First-principles data

* amorphous SiO$_2$ with 4.1 OH per nm², carrying the product of O-H* + MoOCl$_4$ → O-MoOCl$_3$* + HCl, reaction MoOCl3* + H2 → MoHCl3(OH)*, 1.45 nm² supercell: rev-vdW-DF2//r²SCAN+rVV10 (remark: not checked against measurements; one patch of a glass that a learned potential made; the slab has a lower form) activation energy from the adsorbed state 2.19 eV, energy of the transition state with respect to the separated reactants 2.17 eV, ΔE$_r$ for forming the adsorbed products from the non-interacting reactants 1.14 eV
* amorphous WO3 with 4.1 OH per nm² (a model of tungsten's native oxide), reaction O-H* + MoCp2H2 → O-MoH2(C5H5)* + CpH (MoCp2H2 = bis(cyclopentadienyl)dihydridomolybdenum), 1.46 nm² cell: optB88-vdW//r²SCAN+rVV10 (remark: r2SCAN+rVV10 missed its lab check on barriers; one patch of a glass that a learned potential made) activation energy from the adsorbed state 0.87 eV, energy of the transition state with respect to the separated reactants -0.61 eV
* a-Si$_3$N$_4$ with an areal density of 4.3 per nm² for NH$_2$ and 4.3 per nm² for NH, reaction [C2H3O2]* + Mo(C6H6)2 → [C2H3O2]Mo(C6H6)* + C6H6 at a full inhibitor layer of acetic acid (bound by AcOH + NH2* → C2H3O2* + NH3; 4.3 per nm²), 1.16 nm² supercell: r²SCAN+rVV10 (remark: not checked against measurements; from a constrained structure, not a true saddle; its edge-sharing tetrahedra may be unusually reactive; one patch of a glass that a learned potential made; the slab has a lower form; the true top may be higher) activation energy from the adsorbed state 0.80 eV
* hydroxylated m-HfO$_2$($\bar{1}$11) (2.3 terminal OH nm⁻², 2.3 bridging OH nm⁻²), reaction O-H* + Hf(NEt2)4 → O-Hf(NEt2)3* + HNEt2 (first ligand exchange), 1.31 nm² surface cell: ωB97M-V//r²SCAN+rVV10 (remark: r2SCAN+rVV10 missed its lab check on barriers; crowded by its periodic images) activation barrier relative to the adsorbed state 0.06 eV, E$_{TS}$ − E(separated reactants) -2.09 eV, reverse barrier height with respect to the products in their adsorbed state 0.29 eV
* bare (100) face of TiN, reaction [C4H9O3P]H* + Ru(EtCp)2 → [C4H9O3P]Ru(EtCp)* + EtCpH (Ru(EtCp)2 = bis(ethylcyclopentadienyl)ruthenium) at a full inhibitor layer of butylphosphonic acid (bound by BuPO3H2 → PC4H10O3* + ½ H2; 5.6 per nm²), 1.78 nm² supercell: optB88-vdW//r²SCAN+rVV10 (remark: not checked against measurements; from a constrained structure, not a true saddle; its electronic state is in doubt) activation energy from the adsorbed state 9.39 eV
* clean silicon (001) 2×1 surface with one antimony atom just beneath the site, reaction SiH2Cl2(g) → SiHCl2* + H* (dissociative adsorption) at the two atoms of one dimer (bare Si and bare Si), 2.36 nm² surface cell: HSE06-D3(BJ)//r²SCAN+rVV10 (remark: r2SCAN+rVV10 missed its lab check on barriers; its electronic state is in doubt) activation barrier relative to the adsorbed state 0.26 eV, E$_{TS}$ − E(separated reactants) -0.31 eV, reverse activation energy 2.02 eV, max(E$_j$ − E$_i$) over all states i and later states j of the reaction path 0.26 eV
* Si(100) 2×1 with both atoms of every dimer bearing one F, etch step (*Si)2(*SiF)Si• + IF5(g) → (*Si)2(*SiF)SiF + IF4(g) (the dangling bond taking F from IF5), 1.18 nm² surface cell: RPBE//r²SCAN+rVV10 (remark: r2SCAN+rVV10 missed its lab check on barriers; semilocal DFT tends to lower or remove radicals' barriers) activation barrier relative to the adsorbed state 0.17 eV, E$_{TS}$ − E$_{separated}$ reactants 0.34 eV, energy barrier of the back reaction from the adsorbed products 1.66 eV, overall barrier height with desorption, max(E$_j$ − E$_i$) for state j after state i 0.34 eV
* Pt(111) with 8.4 F per nm² on its terrace, etch step *PtF3 + *F → PtF4(g) (the Pt is an adatom, and takes F from the terrace), 1.07 nm² cell: RPBE//r²SCAN+rVV10 (remark: not checked against measurements; a higher saddle may lie on the way; its electronic state is in doubt) forward activation energy 0.50 eV